First-principles data

| compound | symmetry | system | theory | remark | result |
|---|---|---|---|---|---|
| YIrZn | P31m | - | optPBE-vdW | - | density of states within about 0.4 eV of the Fermi energy 0.468 states/eV per atom |
| Pd₃Ni₃In₁₄ | R3m | - | r2SCAN-L | - | density of states within about 0.4 eV of the Fermi energy 0.270 states/eV per atom |
| AlB2-type yttrium diboride | P6/mmm | Ti at the Y position (Ti_Y), 1/8 substitution | rev-vdW-DF2 | - | density of states within about 0.4 eV of the Fermi energy 0.337 states/eV per atom |
| Sc3RuAl2 | P4/mmm | - | HSE12 | - | density of states within about 0.4 eV of the Fermi energy 0.249 states/eV per atom |
| Sr₃PtSn₃ | P1̄ | - | rev-vdW-DF2 | - | density of states within about 0.4 eV of the Fermi energy 0.443 states/eV per atom |
| YAgAl | P31m | - | r2SCAN+rVV10 | - | density of states within about 0.4 eV of the Fermi energy 0.539 states/eV per atom |
| BiSbAs₂ | R3m | S at the As position (S_As) (next to 3 Sb), 1/14 substitution | rVV10 | - | density of states within about 0.4 eV of the Fermi energy 0.280 states/eV per atom |
| ScTiMn₄ | F4̄3m | Ta at the Sc position (Ta_Sc), 1/4 substitution | MS0 | doubtful | density of states within about 0.4 eV of the Fermi energy 0.545 states/eV per atom; electron spin polarization in an energy window around EF -5.38 %; net spin magnetization integrated over the cell 13.87 μB; largest local spin magnetic moment μ_spin 1.252 μB |
| Sc₄Co₃Ga | P4/mmm | - | DFT-PBEsol | - | density of states within about 0.4 eV of the Fermi energy 0.568 states/eV per atom; electron spin polarization in an energy window around EF 8.47 %; largest local spin magnetic moment μ_spin 0.366 μB |
| CaIrSn₃ | I4mm | - | DFT-HSE06 | - | density of states within about 0.4 eV of the Fermi energy 0.347 states/eV per atom |
| Ta₃Pd₂ | I4/mmm | Au at the Pd position (Au_Pd), doped with 25% gold | DFT-PBEsol | - | density of states within about 0.4 eV of the Fermi energy 0.705 states/eV per atom |
| Ru2PtNiAl4 | P4mm | In substituting for Ru (14-fold site), 1 in 8 | DFT-HSE06 | - | density of states within about 0.4 eV of the Fermi energy 0.213 states/eV per atom |
| TaW₂MoSe₈ | P6̄m2 | neutral Mo antisite on the W site (Mo_W), 36 atoms/cell | DFT (LDA) | - | density of states within about 0.4 eV of the Fermi energy 0.219 states/eV per atom |
| Ru2PtCuAl2 | Cmmm | neutral Al vacancy, 24-atom cell | rev-vdW-DF2 | - | density of states within about 0.4 eV of the Fermi energy 0.935 states/eV per atom |
| Sc4FeBi | C2/c | - | optB88-vdW | - | density of states within about 0.4 eV of the Fermi energy 0.912 states/eV per atom |
| L11 PtCu | - | Mg at the Pt position (Mg_Pt), 1/16 substitution | DFT-HSE06 | - | density of states within about 0.4 eV of the Fermi energy 0.357 states/eV per atom |
| Hf2Ti2Te5SSe2 | P1 | - | DFT (LDA) | - | density of states within about 0.4 eV of the Fermi energy 0.409 states/eV per atom |
| Mg₂Pt | I4/mcm | Tl at the Mg position (Tl_Mg), 1/16 substitution | DFT-r2SCAN | - | density of states within about 0.4 eV of the Fermi energy 0.303 states/eV per atom |
| RuPd₇ | Fm3̄m | neutral missing Ru atom (v_Ru), 32 atoms/cell | DFT-r2SCAN | - | density of states within about 0.4 eV of the Fermi energy 1.567 states/eV per atom |
| RuRhPt₆ | P4/mmm | - | DFT-HSE06 | - | density of states within about 0.4 eV of the Fermi energy 1.052 states/eV per atom |
| RuCu₂O₅ | C2/m | neutral missing O atom (v_O) (4-fold site), 32 atoms/cell | DFT-PBEsol | - | density of states within about 0.4 eV of the Fermi energy 0.607 states/eV per atom |
| Ni3PtSi8 | Pm-3m | - | DFT-PBEsol | - | density of states within about 0.4 eV of the Fermi energy 0.286 states/eV per atom; highest Γ-point phonon frequency of the simulation cell 433.9 cm-1; ΔE_mix vs. Fm3̄m NiSi₂ and Fm3̄m PtSi₂ 18.55 meV per atom |
| LaRh₃Ga₂ | P6/mmm | Sr at the La position (Sr_La), 1/6 substitution | DFT-r2SCAN | - | density of states within about 0.4 eV of the Fermi energy 0.479 states/eV per atom |
| SnGe₁₁ | R3 | N at the Ge position (N_Ge) (site 2 of 7), 1/44 substitution | DFT (LDA) | - | density of states within about 0.4 eV of the Fermi energy 0.116 states/eV per atom |